{"formula": "β-Si3N4", "sg": "P63/m", "case": "6h N site", "xc": "DFT (r2SCAN)", "nitrogen–silicon distance for the 3 closest silicon neighbors [Å]": 1.74, "N–Si bond-stretching stiffness for each of the 3 Si atoms closest to N [eV/Å²]": 15.7}